The reaction Mo(MeCp)(CO)2(NO) → Mo(MeCp)(CO)(NO)* + CO (Mo(MeCp)(CO)2(NO) = dicarbonyl(methylcyclopentadienyl)(nitrosyl)molybdenum) on amorphous SiO2 with 4.1 OH/nm² (lateral cell area 1.45 nm², under 10 Pa of gas) was studied in transition-state theory on rev-vdW-DF2//r2SCAN+rVV10 (remark: this method missed its lab check on sticking probabilities; a lower path may exist; one patch of a glass that a learned potential made; the slab has a lower form; with estimated vibrations), where its log10 of the net rate per site in s⁻¹ at 150 °C, ignoring competing reactions equals -13.1, its log10 of the net rate per site in s⁻¹ at 250 °C, ignoring competing reactions equals -11.0, its log10 of the net rate per site in s⁻¹ at 350 °C, ignoring competing reactions equals -9.6 and its log10 of the net rate per site in s⁻¹ at 450 °C, ignoring competing reactions equals -8.5.

Within transition-state theory on rev-vdW-DF2//r2SCAN+rVV10, the reaction N-H* + MoCl5 → N-MoCl4* + HCl at a full inhibitor layer of CF3COOH (bound by CF3COOH + NH2* → C2O2F3* + NH3; 3.4 per nm²), less one molecule per cell, on amorphous Si3N4 with 4.3×10¹⁴ cm⁻² NH2 and 4.3×10¹⁴ cm⁻² NH (lateral cell area 1.16 nm², under 10 Pa of gas) (remark: not checked against measurements; its edge-sharing tetrahedra may be unusually reactive; one patch of a glass that a learned potential made; the slab has a lower form; with estimated vibrations) is found to have a log10 of the net rate per site in s⁻¹ at 250 °C, ignoring competing reactions of -4.4, a log10 of the net rate per site in s⁻¹ at 400 °C, ignoring competing reactions of -3.7 and a log10 of the net rate per site in s⁻¹ at 550 °C, ignoring competing reactions of -3.2.

The reaction [C4H9S]* + Ru(tmm)(CO)3 → [C4H9S]Ru(tmm)(CO)2* + CO (Ru(tmm)(CO)3 = tricarbonyl(trimethylenemethane)ruthenium) at a full inhibitor layer of butanethiol (bound by BuSH → C4H9S* + ½ H2; 5.7 per nm²) on Ru (0001), bare (lateral cell area 1.57 nm², under 10 Pa of gas) was studied in transition-state theory on r2SCAN+rVV10 (remark: not checked against measurements; from a constrained structure, not a true saddle; the final products' energy is unknown; with estimated vibrations), where its log10 of the net rate per site in s⁻¹ at 150 °C, ignoring competing reactions equals -73.2, its log10 of the net rate per site in s⁻¹ at 250 °C, ignoring competing reactions equals -59.5 and its log10 of the net rate per site in s⁻¹ at 350 °C, ignoring competing reactions equals -50.1.

Within transition-state theory on rev-vdW-DF2//r2SCAN+rVV10, the reaction [C2H5S]* + Hf(NMe2)4 → NMe2* + [C2H5S]Hf(NMe2)3 (Hf(NMe2)4 = tetrakis(dimethylamido)hafnium) at a full inhibitor layer of ethanethiol (bound by EtSH → C2H5S* + ½ H2; 6.1 per nm²), less one molecule per cell, on W (110), bare (lateral cell area 1.48 nm², under 10 Pa of gas) (remark: not checked against measurements; from a constrained structure, not a true saddle; the final products' energy is unknown; with estimated vibrations) is found to have a log10 of the net rate per site in s⁻¹ at 150 °C, ignoring competing reactions of -24.4, a log10 of the net rate per site in s⁻¹ at 250 °C, ignoring competing reactions of -21.0 and a log10 of the net rate per site in s⁻¹ at 350 °C, ignoring competing reactions of -18.7.

Within transition-state theory on rev-vdW-DF2//r2SCAN+rVV10, the reaction Ru(tmm)(CO)3 → C7H5O3Ru* + H* (by C-H scission; Ru(tmm)(CO)3 = tricarbonyl(trimethylenemethane)ruthenium) at a full inhibitor layer of pyridine (bound by pyridine → C5H4N* + ½ H2; 4.6 per nm²), less one molecule per cell, on Mo (110), bare (lateral cell area 1.54 nm², under 10 Pa of gas) (remark: not checked against measurements; assumes that the H is carried off; the inhibitors move aside, over an unknown barrier; with estimated vibrations) is found to have a log10 of the net rate per site in s⁻¹ at 150 °C, ignoring competing reactions of -9.0, a log10 of the net rate per site in s⁻¹ at 250 °C, ignoring competing reactions of -7.9 and a log10 of the net rate per site in s⁻¹ at 350 °C, ignoring competing reactions of -7.1.

Within transition-state theory on ωB97M-V//r2SCAN+rVV10, the reaction [C6H6N]* + Mo(CO)6 → [C6H6N]Mo(CO)5* + CO at a full inhibitor layer of aniline (bound by aniline + OH* → C6H6N* + H2O; 4.5 per nm²), less one molecule per cell, on amorphous Al2O3 with 7.2 OH per nm² (1.11 nm² cell, gas at 10 Pa) (remark: not checked against measurements; one patch of a glass that a learned potential made; the slab has a lower form; with estimated vibrations) is found to have a log10 of the net rate per site in s⁻¹ at 150 °C, ignoring competing reactions of -14.3, a log10 of the net rate per site in s⁻¹ at 250 °C, ignoring competing reactions of -11.6 and a log10 of the net rate per site in s⁻¹ at 350 °C, ignoring competing reactions of -9.8.

The reaction O-H* + HfCl4 → O-HfCl3* + HCl at a full inhibitor layer of butanethiol (bound by BuSH + OH* → C4H9S* + H2O; 3.3 per nm²), less one molecule per cell, on amorphous HfO2 with 6.7 OH/nm² (lateral cell area 1.19 nm², under 10 Pa of gas) was studied in transition-state theory on r2SCAN+rVV10 (remark: not checked against measurements; an unconfirmed saddle; one patch of a glass that a learned potential made; the separated products may be too high; with estimated vibrations), where its log10 of the net rate per site in s⁻¹ at 150 °C, ignoring competing reactions equals 2.2, its log10 of the net rate per site in s⁻¹ at 250 °C, ignoring competing reactions equals 4.0 and its log10 of the net rate per site in s⁻¹ at 350 °C, ignoring competing reactions equals 4.1.

The reaction 2 C6H5S* → (C6H5S)2 at a full inhibitor layer of benzenethiol (bound by PhSH → C6H5S* + ½ H2; 5.4 per nm²) on Cu (111), bare (A = 1.48 nm² per cell) was studied in transition-state theory on r2SCAN+rVV10 (remark: this method missed its lab check on layers' densities and losses; from a constrained structure, not a true saddle; the loss may only thin the layer; with estimated vibrations), where its log10 of the net rate per site in s⁻¹ at 150 °C, ignoring competing reactions equals -10.6, its log10 of the net rate per site in s⁻¹ at 250 °C, ignoring competing reactions equals -6.0, its log10 of the net rate per site in s⁻¹ at 350 °C, ignoring competing reactions equals -2.8 and its log10 of the net rate per site in s⁻¹ at 450 °C, ignoring competing reactions equals -0.6.

Within transition-state theory on rev-vdW-DF2//r2SCAN+rVV10, the reaction Ru(EtCp)2 → C14H17Ru* + H* (by C-H scission, on the surface's metal atoms; Ru(EtCp)2 = bis(ethylcyclopentadienyl)ruthenium) at a full inhibitor layer of butanethiol (bound by BuSH → C4H9S* + ½ H2; 5.6 per nm²) on clean TiN(100) (lateral cell area 1.78 nm², under 10 Pa of gas) (remark: not checked against measurements; from a constrained structure, not a true saddle; its electronic state is in doubt; the final products' energy is unknown; the inhibitors move aside, over an unknown barrier; the reference layer relaxed to a lower form; with estimated vibrations) is found to have a log10 of the net rate per site in s⁻¹ at 150 °C, ignoring competing reactions of -46.4, a log10 of the net rate per site in s⁻¹ at 250 °C, ignoring competing reactions of -37.7 and a log10 of the net rate per site in s⁻¹ at 350 °C, ignoring competing reactions of -31.8.